TaW [Cmmm], -1.2% biaxial strain in the (001) plane / PBEsol / DOS near EF (about ±0.2 eV): 0.695 states/eV per atom / ⟨vF⟩: 6.787 10⁵ m/s / elastic strain energy: 4.864 meV atom⁻¹ / avg. in-plane stress (+ = tension): -4.141 GPa
Ba2YInSe5 [Cmc2_1], +4.5% (001) biaxial strain, out-of-plane dimension fixed / r2SCAN / mean nearest-neighbour distance: 2.849 angstrom / shortest Se–neighbor distance in the first coordination shell: 2.544 angstrom / longest Se bond length in the first coordination shell: 3.027 angstrom
HfC [R3m], +2.4% biaxial strain in the (11-20) plane / PBEsol / volume per atom: 15.7 Å3/atom
Hg3SeTe2 [P-3m1] / PBEsol (remark: doubtful) / DOS near EF (about ±0.2 eV): 0.496 states/eV per atom
In2AlGaN4 [P3m1], +1.6% uniaxial strain along [11-20], other dimensions held / GFN1-xTB (tight binding) / elastic strain energy: 1.380 meV atom⁻¹ / σ_uniaxial (tensile > 0): 2.076 GPa
SiO2 [Pna2_1] / PBEsol / CBM effective mass: 0.53 m_0; vs measured: SiO2 (amorphous): electron mass 0.5 m_e (film, tunnelling effective mass, thermally grown thin oxide, Fowler-Nordheim tunnelling)
NbRu2Ti [Fm-3m] / PBEsol (remark: doubtful) / DOS near EF (about ±0.2 eV): 0.838 states/eV per atom
LiScO2 [P41212] / HSE06 / computed E_gap: 5.92 eV
TiSiO4 [P-3m1] / SevenNet-l3i5 (machine-learned potential) / E_form: -2.85 eV per atom
Ni2AgCuAl2 [Amm2], (001) in-plane biaxial strain of +1.2% / PBE / computed E_gap: 0.00 eV
AgCu2Au [P3m1], (10-10) in-plane biaxial strain of +1.2% / PBEsol (remark: doubtful) / elastic strain energy: 1.880 meV atom⁻¹ / avg. in-plane stress (+ = tension): 2.442 GPa
Ni2PClBr2, ultrathin sheet, uniaxial ΔL/L0 = -3% along the in-plane direction orthogonal to a shortest lattice vector / PBEsol / DOS near EF (about ±0.2 eV): 0.445 states/eV per atom / spin polarization near the Fermi level: -18.32 % / largest local magnetic moment (spin contribution): 0.717 μ_B / uniaxial membrane stress (negative in compression): -2.130 N/m
Ge3Si [P3m1] / GFN1-xTB (tight binding) / volume per atom: 23.7 Å3/atom
LuAlTa2Se8 [Cm] / PBE / CBM effective mass: 0.63 m_0
TmSm2Co2Al9 [Immm] / PBE / volume per atom: 18.2 Å3/atom
Ta2O5 [Cmmm], -1.5% strain applied along the [001] axis / PBE / σ_uniaxial (tensile > 0): -10.94 GPa